Simulation summary

crystal  system  theory  remark  pre-reaction complex (PRC) formation energy from the free gas molecule and the empty glass host [eV]
GeSe glass  reaction Ge-Se + NH3 → Ge-NH2 + H-Se of one molecule with one Ge-Se bond, a single typical 2.4 Å bond between the attacked Ge (bound to 4 Se) and the leaving Se (bound to 2 Ge, bond angle 98°)  PBE0-D3(BJ) on r2SCAN+rVV10 geometries  not checked against measurements; a learned potential made the glass; other bonds change too  0.15
SrTiO3 glass  reaction Sr-O + NH3 → Sr-NH2 + H-O of one molecule with one Sr-O bond, one 2.54 Å bond, chosen for its low-lying saddle point, between the attacked Sr (bonded to 6 O) and the leaving O (bonded to 1 Ti and 3 Sr, at 98°, 109° and 133° to the bond)  r2SCAN+rVV10  not checked against measurements; a learned potential made the glass; other bonds change too; the search is unsure in glasses with a metal  -0.37
SiN:H (Si-rich, amorphous, H content 13 at.%, model Si52N56H16)  reaction Si-H + HCl → Si-Cl + H2 of one molecule with one Si-H bond, at one 1.5 Å bond picked for a low transition state and for a low product, with the attacked Si bonded to 1 H, 2 N and 1 Si, and the leaving H to 1 Si  PBE0-D3(BJ) on r2SCAN+rVV10 geometries  not checked against measurements; the glass is a bond-switching model  -0.41
LaAlO3 glass  reaction Al-O + CH3OH → Al-OCH3 + H-O of one molecule with one Al-O bond, one reaction site chosen for a low transition state: 1.72 Å bond, attacked Al 4-fold coordinated by O, leaving O linked to 1 Al and 2 La, making angles of 103° and 143° with the bond  r2SCAN+rVV10  not checked against measurements; a learned potential made the glass; other bonds change too; the search is unsure in glasses with a metal  0.11